Calculated properties

LaNi3Zn2 intermetallic (Cmcm, No. 63), (110)-oriented surface, 6.1 Å film by MACE-MPA-0 (machine-learned potential) -> E_surf 1.10 J/m²
TaIrSi (tantalum iridium silicide) (Pnma, No. 62), (110)-oriented surface, 8.1 Å film by DFT (PBEsol) -> E_surf 3.05 J/m²
CsKCd2Sb2 (cesium potassium cadmium antimonide) (P-3m1, No. 164), (11-20)-oriented surface, 4.8 Å film by r²SCAN+SOC -> E_surf 0.33 J/m²
CuAl8 intermetallic (I4/mmm, No. 139), (100)-oriented surface, 8.4 Å film by HISS (remark: doubtful: it includes the strain energy of another functional's geometry) -> E_surf 1.08 J/m²
Pd6Ge2As(10-10) slab (P-62m, No. 189), 5.9 Å film by rev-vdW-DF2 (remark: doubtful: it includes the strain energy of another functional's geometry) -> E_surf 1.50 J/m²
Hf5Ru4In intermetallic (P4/mmm, No. 123), (110)-oriented surface, 9.0 Å film by DFT (r2SCAN) -> E_surf 2.12 J/m²
Pt3Cu4 intermetallic (C2/m, No. 12), (100)-oriented surface, 5.2 Å film by DFT (PBEsol) -> E_surf 1.95 J/m²
Ba2H3I(11-20) slab (P-3m1, No. 164), 8.9 Å film by DFT-LDA (remark: doubtful: it includes the strain energy of another functional's geometry) -> E_surf 0.51 J/m²
YPo(10-10) slab (Fm-3m, No. 225), 3.8 Å film by DFT (PBEsol) -> E_surf 0.71 J/m²
Sc3Zr (P4/mmm), (110) surface, 6.8 Å film by hybrid DFT (HSE06) (remark: doubtful: it includes the strain energy of another functional's geometry) -> E_surf 1.29 J/m²
CsNa2F3 (Immm), (010) surface, 9.1 Å film by SOGGA (remark: doubtful: it includes the strain energy of another functional's geometry) -> E_surf 0.29 J/m²
TiTaC (titanium tantalum carbide) (P3m1, No. 156), (11-20)-oriented surface, 4.6 Å film by optB88-vdW (remark: doubtful: it includes the strain energy of another functional's geometry) -> E_surf 3.22 J/m²
Fr4RbBr5 (francium rubidium bromide) (Immm, No. 71), (010)-oriented surface, 7.3 Å film by r²SCAN+SOC (remark: doubtful: it includes the strain energy of another functional's geometry) -> E_surf 0.09 J/m²
CaF2 (Fm-3m), (311) surface, 9.8 Å film by r²SCAN+rVV10 -> E_surf 1.21 J/m²; vs observed: CaF2 (Fm-3m): surface energy 0.45 J/m² (experimental)
Ca4Mg intermetallic (P-421c, No. 114), (110)-oriented surface, 14.9 Å film by DFT (PBEsol) -> E_surf 0.45 J/m²
Sc3SiN (P4/mbm), (100) surface, 12.1 Å film by DFT (PBEsol) -> E_surf 1.57 J/m²
MnIr4 intermetallic (I4/m, No. 87), (110)-oriented surface, 8.5 Å film by HISS (remark: not the ground state; doubtful: it includes the strain energy of another functional's geometry) -> E_surf 3.41 J/m²
Sc2Hf2Zr intermetallic (R-3m, No. 166), (10-11)-oriented surface, 8.2 Å film by HISS (remark: doubtful: it includes the strain energy of another functional's geometry) -> E_surf 1.71 J/m²
PdNiF6 (palladium nickel fluoride) (R-3, No. 148), (11-20)-oriented surface, 7.4 Å film by PBEsol+U (remark: doubtful: it includes the strain energy of another functional's geometry) -> E_surf 0.74 J/m²
Mn2Fe3Ni2 intermetallic (C2/m, No. 12), (100)-oriented surface, 14.8 Å film by PET-OMat-S (machine-learned potential) (remark: not the ground state) -> E_surf 2.38 J/m²
RbCl3 (P-1), (100) surface, 5.5 Å film by PET-OMat-S (machine-learned potential) -> E_surf 0.05 J/m²
Mo2RuNi intermetallic (I4/mmm, No. 139), (100)-oriented surface, 7.6 Å film by HISS (remark: doubtful: it includes the strain energy of another functional's geometry) -> E_surf 3.30 J/m²
MgYSc (P4/nmm), (001) surface, 13.8 Å film by WC (remark: doubtful: it includes the strain energy of another functional's geometry) -> E_surf 1.36 J/m²
Sc3Rh4Cu intermetallic (R-3m, No. 166), (10-10)-oriented surface, 6.4 Å film by PET-OMat-S (machine-learned potential) -> E_surf 1.77 J/m²
EuAgSeF (P4/nmm), (100) surface, 10.2 Å film by DFT (PBEsol) -> E_surf 0.76 J/m²
Zr2AuAg (P4/mmm), (110) surface, 4.3 Å film by PET-OMat-S (machine-learned potential) -> E_surf 1.33 J/m²
Ru2RhCoAl4 (R3m), (11-20) surface, 4.2 Å film by hybrid DFT (HSE06) (remark: doubtful: it includes the strain energy of another functional's geometry) -> E_surf 2.33 J/m²
MgMo4Ir5 intermetallic (P4/mmm, No. 123), (101)-oriented surface, 11.0 Å film by DFT (PBEsol) -> E_surf 3.18 J/m²
Rb2LiAs (rubidium lithium arsenide) (Cmcm, No. 63), (010)-oriented surface, 16.4 Å film by rMS-RPBEl (remark: doubtful: it includes the strain energy of another functional's geometry) -> E_surf 0.42 J/m²
AgBS2(100) slab (P21, No. 4), 13.0 Å film by HISS (remark: doubtful: it includes the strain energy of another functional's geometry) -> E_surf 0.06 J/m²
MgCuP (magnesium copper phosphide) (P63mc, No. 186), (10-10)-oriented surface, 6.8 Å film by DFT (PBEsol) -> E_surf 1.34 J/m²
MgSc5N6 (magnesium scandium nitride) (C2/m, No. 12), (010)-oriented surface, 14.2 Å film by HISS (remark: doubtful: it includes the strain energy of another functional's geometry) -> E_surf 2.81 J/m²